Calculated properties

Crystal & Case & Theory & Remark & Result \\
\hline
rutile TiO2 with 2 Y for Ti and 1 Mo for Ti in 16 formula units & lowest arrangement found, stress-free, space group P1, the ideal rutile cell's axes a ≤ b & DFT-LDA & not checked against measurements; the rutile cell is partly reconstructed; the rutile cell can't hold a distortion that may lower it; undoped rutile TiO2 comes out much too soft; includes local shifts around the defects & mean polar off-centring of titanium along the a axis 0.022 Å; average polar displacement of Ti along b 0.004 Å; mean polar displacement Δ_Ti along c 0.041 Å \\
periodic (110) heterostructure of alternating SrTiO$_{3}$ and SrSnO$_{3}$ perovskite layers & layer thicknesses of 1 and 1 cation planes, no external stress, P21 phase, pseudocubic a ≤ b & r2SCAN+rVV10 & not checked against measurements; omits the quantum motion that keeps real SrTiO3 non-polar & mean polar off-centring of titanium along the a axis 0.000 Å; average polar displacement of Ti along b 0.000 Å; mean polar displacement Δ_Ti along c 0.148 Å; ionic polarization calculated from formal charges 11.6 μC/cm2 \\